{"formula": "V4C3", "sg": "C2/m", "xc": "r2SCAN", "minimum distance from V to any other atom [angstrom]": 1.969}